r2SCAN predicts that MgHfGa₂ in P4/mmm has a bulk modulus K of 97 GPa.
PET-MAD-S 1.6 (machine-learned potential) gives ordered Ga₀.₂₅Al₀.₇₅P₀.₅Sb₀.₅ in R3m a bulk modulus K of 61 GPa.
MACE-MPA-0 (machine-learned potential) predicts that ordered In₀.₆₂₅Al₀.₃₇₅Sb in Cm has a bulk modulus K of 44 GPa.
PET-OMat-S (machine-learned potential) predicts that Sn₂Bi₂Te₅ in Cm has a bulk modulus K of 25 GPa.
LDA gives AlRhF6 in R-3 a bulk modulus K of 64 GPa.
PET-OMAD-S (machine-learned potential) gives AlMoPt₆ in P4/mmm a bulk modulus K of 252 GPa.
PBEsol gives Hf3Al2B4 in R32 a bulk modulus K of 183 GPa.
HSE06 gives ordered TaSi₀.₅Ge₀.₅ in P2/m a bulk modulus K of 185 GPa.
PBEsol gives NbV₅Ir₂ in P4̄m2 a bulk modulus K of 253 GPa.
PBEsol predicts that BaPtN in P4₂/mmc has a bulk modulus K of 104 GPa.
r2SCAN gives BaPdSn in P6₃/mmc a bulk modulus K of 49 GPa.
SevenNet-0 (machine-learned potential) gives TaIrAu in Imm2 (remark: doubtful: it relaxed to a cell whose proportions differ from the given one's by over 8%) a bulk modulus K of 166 GPa.